Simulation summary

We ran r²SCAN on the MnSrPF (112) surface [P4/nmm] and found that its surface energy is 1.02 J/m².
When the (0001) surface of Ca3Au2Bi [P-3m1] is calculated with r2SCAN+rVV10, the surface energy is 0.71 J/m².
We ran r²SCAN on the ZrGe2 (021) surface [Cmcm] and found that its surface energy is 1.11 J/m².
When the Au7Ag6 (10-11) surface [R-3m] is calculated with r²SCAN (remark: perhaps lowered by a distortion), the surface energy is 0.84 J/m².
We ran r2SCAN+rVV10 on the FeNb8 (111) surface [Fmmm] and found that its surface energy is 2.77 J/m².
We ran r²SCAN on the PbCa2O4 (111) surface [Pbam] and found that its surface energy is 1.00 J/m².
We ran r²SCAN on the Nb2SrKO6 (110) surface [P4/mmm] and found that its surface energy is 1.10 J/m².
We ran r²SCAN on the Ir2Mg (11-23) surface [P63/mmc] and found that its surface energy is 2.09 J/m².
We ran r²SCAN on the ZnNa2S2 (211) surface [Ibam] and found that its surface energy is 0.41 J/m².
We ran r²SCAN on the perovskite ScYO3 (121) surface and found that its surface energy is 1.35 J/m².
When the Bi2Ba4O (101) surface [I4mm] is calculated with r2SCAN+rVV10, the surface energy is 0.63 J/m².
When the (111) surface of Mg3N2 [Ia-3] is calculated with r2SCAN+rVV10, the surface energy is 1.37 J/m².
When the (001) surface of CuMg4O5 [I4/mmm] is calculated with r²SCAN, the surface energy is 1.04 J/m².
We ran r²SCAN on the Zr7Hf (100) surface [Immm] and found that its surface energy is 1.93 J/m².
When the NiLi2O3 (021) surface [C2/m] (spin-restricted) is calculated with r2SCAN+U, the surface energy is 1.44 J/m².
We ran r²SCAN on the Au3Mg2Y (0001) surface [P-3m1] (remark: perhaps lowered by a distortion) and found that its surface energy is 0.99 J/m².
When the ZnSiP2 (001) surface [P-4m2] is calculated with r²SCAN (remark: may be polar), the surface energy is 2.01 J/m².
We ran r2SCAN+rVV10 on the Au4MgSc3 (321) surface [Im-3m] and found that its surface energy is 1.46 J/m².
When the Sc4SiTe3 (010) surface [P2/c] is calculated with r2SCAN+rVV10, the surface energy is 0.80 J/m².
When the Ga2Ti6N (100) surface [P4/mmm] is calculated with r²SCAN, the surface energy is 1.81 J/m².
We ran r²SCAN on the AlSiCN (10-11) surface [P3m1] (remark: may be polar) and found that its surface energy is 3.26 J/m².
When the (110) surface of ZnPo [F-43m] is calculated with r²SCAN, the surface energy is 0.24 J/m².
We ran r²SCAN on the MgCu2SiSe4 (105) surface [I-42m] and found that its surface energy is 0.44 J/m².
When the pseudowollastonite-type BaGeO3 (11-1) surface is calculated with r²SCAN, the surface energy is 0.59 J/m².